DFT results

With optB88-vdW//r2SCAN+rVV10, we obtain for an inhibitor layer of butanethiol (bound by BuSH → C4H9S* + ½ H2) on clean copper (110) surface (1.08 nm² cell) (remark: r2SCAN+rVV10 missed its lab check on layers' densities and losses) a reaction energy per additional molecule on increasing the coverage from 0 to 0.9 nm⁻² of -1.75 eV, a reaction energy per additional molecule on increasing the coverage from 0.9 to 1.9 nm⁻² of -1.91 eV, a reaction energy per additional molecule on increasing the coverage from 1.9 to 2.8 nm⁻² of -2.03 eV, a reaction energy per additional molecule on increasing the coverage from 2.8 to 3.7 nm⁻² of -1.74 eV, a reaction energy per additional molecule on increasing the coverage from 3.7 to 4.6 nm⁻² of -1.77 eV and a reaction energy per additional molecule on increasing the coverage from 4.6 to 5.6 nm⁻² of -1.08 eV.
With ωB97M-V//ωB97X-D3(BJ), we obtain for the gas-phase fragmentation of precursor ion RhH(CO)⁺ to product ion RhH⁺ and neutral CO (remark: not checked against measurements; unsure, as CCSD(T) disagrees) an energy of dissociation at 0 K of 2.08 eV.